Simulation summary

| Crystal | System | Method | Remark | Result |
|---|---|---|---|---|
| BCl3 on amorphous Al2O3 bearing 7.2 nm⁻² F | undissociated, 0.90 molecules/nm² | r²SCAN+rVV10 | partly dissociated, with a bond stretched by over 18%; one small patch, and a learned potential made the glass; the surface is metastable, as it has a lower form; at best metastable, as a reacted form is lower in r2SCAN+rVV10; a bond of the surface opens | shortest bond from adsorbate Cl to surface Al 2.25 Å; shortest bond from adsorbate B to surface O 1.41 Å; largest change in B-Cl bond length on adsorption 0.341 Å |
| Al(CH3)2ClI adsorbed on Al-terminated θ-CuAl2(001) precovered with 8.2 Cl per nm² | 1.46 nm² cell | rev-vdW-DF2 | the surface itself rearranges; the layer rearranges into a higher form than its reference, and a lower one may exist | shortest bond from adsorbate Cl to surface Al 2.38 Å; shortest bond from adsorbate I to surface Al 2.74 Å; longest Al-C bond length within the adsorbate 1.96 Å; Al-Cl bond length within the adsorbate 2.36 Å; Al-I bond length within the adsorbate 2.77 Å |